DFT results

compound; symmetry; case; theory; average nearest-neighbor distance [angstrom]; separation of the film's two opposite outermost atomic planes [angstrom]; minimum nearest-neighbour distance [angstrom]
MgScNi; P-62m; (10-10) surface, 12.1 Å film; r²SCAN; 2.608; 10.61; 2.526